low-density amorphous InGaZnO4 (mass density 5.24 g/cm³) containing an H_i defect, 168-atom sample no. 7, Fermi level at the conduction band minimum, against ½H2 by HSE06 (relaxed in HSE06) (remark: a learned potential made the glass; not checked against measurements) => min. E_f over sites (charge state +1) -0.81 eV, lowest formation energy over sites at charge -1, considering only hydride configurations at -1 0.26 eV
reaction CHCHCHCHCC* + O* → CCHCHCHCC* + OH* on the Mo(111) surface by RPBE//rev-vdW-DF2 (remark: not checked against measurements) => ΔrE for separately adsorbed species -0.12 eV
loss of hydrogen to the surface, cyclo[C(CH2CH3)(SiH2)CHCHCHCH]* → cyclo[C(CH2CH3)(SiH)CHCHCHCH]* + H*, on Ni-terminated δ-Ni2Si(100) (axes b < a < c) by RPBE//rev-vdW-DF2 (remark: not checked against measurements) => ΔrE for separately adsorbed species 0.00 eV
a-In–Ga–Zn–O with cation ratio In:Ga:Zn = 4:1:1, O atom (bonded to 2 In and 1 Ga; 3.44 Å from the defect) at an O vacancy holding one H (charge -1; as H on metal; the missing O was bonded to 1 In and 2 Ga; nearest metals Zn at 1.7 Å, In at 1.8 Å, In at 2.3 Å, In at 2.4 Å and Ga at 3.5 Å) by r2SCAN meta-GGA (remark: not checked against measurements; a learned potential made the glass; metals trap two of the electrons, and in HSE06 such forms are almost never as stable as charge +1; without the cell's charged background, about 0.2 eV higher per unit of positive charge; with the core hole its sign may differ) => O 1s BE shift (initial state only) vs. mean O BE of the defect-free film 0.20 eV, initial-state contribution to the O 1s binding energy shift, referenced to the same atom with no defect present -0.21 eV
pristine W(110), O atom (in C5MoO5; bonded to C, and to W of the surface) of the adsorbed product of the step Mo(CO)6 → Mo(CO)5* + CO*, coverage 0.88 per nm² by RPBE ΔSCF on r²SCAN+rVV10 geometries (remark: its lab check passed, but had no case like this; the product may have lower forms) => EB(O 1s) (EF = 0, calibrated to one experimental line) 530.75 eV
an isolated pair of neutral He and Hf atoms, lowest electronic state found, relative to the separate atoms by scalar-relativistic ωB97M-V (remark: not checked against measurements; lacks spin-orbit coupling, which matters here) => interatomic potential at 1.2 Å 9.185 eV, interatomic potential at 1.3 Å 5.901 eV, interatomic potential at 1.4 Å 3.791 eV, interatomic potential at 1.5 Å 2.456 eV, interatomic potential at 1.6 Å 1.626 eV, interatomic potential at 1.8 Å 0.808 eV
the gas-phase reaction Hf(MeCp)(OH)3 → Hf(MeCp)(OH)2 + OH by a collision-limit estimate on PBE0-D3(BJ) (remark: not checked against measurements) => log10 of an upper bound on the high-pressure rate constant in s⁻¹ at 200 °C -37.0, log10 of an upper bound on the high-pressure rate constant in s⁻¹ at 300 °C -27.5, log10 of an upper bound on the high-pressure rate constant in s⁻¹ at 400 °C -20.8
CoSi2 (space group Fm-3m), free-standing 1.84 nm thick (111) film, 18 atomic layers, both faces Si-terminated and cut 0.77 Å above the next Co layer, with 8.2 O atoms/nm² adsorbed in an ordered layer on the top face, 300 K, current along [10-1], by projection on atomic spheres by r2SCAN meta-GGA => G_layer/G_total (ballistic, layer 18 from the top, Si) 3.1 %
acid hydrolysis of the Ti–N bond by aqueous H3O⁺ in the Ti(OH)3-NHTi(OH)3 cluster model of an oxidized titanium nitride surface, 3 further explicit waters, etchant at 1 mol/L, hydrolysis by r²SCAN-D4/SMD//B3LYP-D4 (remark: this method missed its lab check; the change with temperature is unreliable; the metal has fewer neighbors than in many solids, so may react far more easily than its film; the metal may hold too few waters; ωB97M-V's barriers on metals are below measured ones; forms with a further bridge, which can be much lower, were left out) => log10(k_Eyring/s⁻¹) per bond at 80 °C with 1 mol/L etchant 8.7, log10(k_Eyring/s⁻¹) per bond at 160 °C with 1 mol/L etchant 9.9
the (213) twin boundary in β-Sn by r2SCAN meta-GGA (remark: r2SCAN puts another bulk phase lower; a lower structure may exist; may depend on the cell's size) => nearest-neighbour Sn–Sn distance 2.93 Å
CH3CH2CH2CH3 on the Si-terminated C49-TiSi2(021) surface (a < c < b) by optB88-vdW//rev-vdW-DF2 (remark: the same calculation in rev-vdW-DF2 missed its lab check) => adsorption energy E_ads (negative = bound) -0.45 eV, E_form using CH4 gas and H2 gas as references 1.51 eV
O vacancy near the interface between amorphous SiO2 and monolayer MoS2, SiO2 on top, 2.5 Å into the amorphous SiO2 from interface 1, total charge 0, reaction: Si-Si + H2O → Si-OH + H-Si by RPBE (remark: one path at one site in one model; not checked against measurements) => reverse activation energy 3.06 eV
H at an interstitial site in amorphous In-Ga-Zn oxide (In:Ga:Zn = 1:4:1 at. ratio), charge +1, as a hydroxyl whose O is bonded to Ga at 1.84 Å, Zn at 2.05 Å, with the next O 1.96 Å from H by r2SCAN meta-GGA (remark: a learned potential made the glass; this method's wavenumbers just missed their lab check) => O-H stretching mode frequency (harmonic) 3426 cm^-1, bond length d(O-H) 0.981 Å, Bader charge of H 0.62 e
H-loss channel forming BFCl⁻ in DEA to gaseous BHFCl by PBE0-D3(BJ)//ωB97X-D3(BJ) (remark: not checked against measurements) => thermochemical threshold Eth(0 K) 3.16 eV
Ir(EtCp)(cod) adsorbed on Al/Ir-terminated IrAl(110), cod: 1,5-cyclooctadiene by RPBE//rev-vdW-DF2 (remark: the same calculation in rev-vdW-DF2 missed its lab check) => adsorption energy E_ads (negative = bound) 0.47 eV, formation energy (reference species: Ir(s), CH4(g), H2(g)) 18.16 eV
amorphous In-Ga-O with In:Ga = 1:2, In atom (bonded to 5 O; 3.87 Å from the defect) at interstitial H (charge -1; as a hydroxyl; nearest metals Ga at 2.5 Å, In at 2.6 Å, Ga at 2.7 Å, In at 2.7 Å and In at 3.5 Å) by LAK on r²SCAN geometries (remark: such values missed their lab check, which had only other elements; a learned potential made the glass; metals trap two of the electrons, and in HSE06 such forms are almost never as stable as charge +1; includes a lasting rearrangement of the glass) => ¹¹⁵In C_Q -158 MHz